Calculated properties

Compound, Space group, Case, measured, Theory, Result
NiCs3O2, No. 136, -, -, GGA-PBE, net spin moment 0.17 μ_B/atom
Au3KAs2, No. 1, no spin, -, r²SCAN, crystallographic density Dx 7.20 g/cm³; cohesive energy of the solid 3.07 eV atom⁻¹
ThIn2F6, No. 1, -, -, HSE06, net spin moment 0.00 μ_B/atom
beryllium silicon nitride, No. 115, -, -, r²SCAN, net spin moment 0.00 μ_B/atom
LuNa2SbTe4, No. 10, -, -, r²SCAN+D3, mean atomic volume 30.4 Å3/atom
strontium iodide, No. 176, -, "SrI2 (Pbca): density 4.55 g/cm³, cohesive energy 224.2 kcal/mol", r²SCAN+rVV10, crystallographic density Dx 3.81 g/cm³; energy above the convex hull of competing phases 36 meV per atom; cohesive energy of the solid 3.52 eV atom⁻¹
PbTh, No. 63, -, "PbTh (tetragonal, related to α-ThSi2, I41/amd): density 12.51 g/cm³ (X-ray density, X-ray powder diffraction)", r²SCAN, crystallographic density Dx 11.41 g/cm³; energy above the convex hull of competing phases 54 meV per atom; cohesive energy of the solid 4.81 eV atom⁻¹; electronic density of states at the Fermi level N(EF) 0.41 per eV per atom
K4Rb3Cs2As3, No. 164, -, -, r²SCAN+rVV10, formation energy per atom -0.46 eV atom⁻¹
strontium yttrium oxide, No. 227, -, "SrY2O4 (Pnma): density 5.28 g/cm³ (polycrystal, 298 K, 98.8% dense, geometric measurement)", r²SCAN+U, crystallographic density Dx 4.68 g/cm³; energy above the convex hull of competing phases 26 meV per atom
NiHPO4·3H2O, No. 1, -, -, r²SCAN+U+rVV10, formation energy per atom -1.41 eV atom⁻¹
BeK3F5, No. 215, -, -, HSE06, calculated band gap 7.87 eV
CsFeF4, P4/nmm, -, Néel temperature 160 K, "r²SCAN linear response, Monte Carlo", Néel temperature from linear-response theory 215 K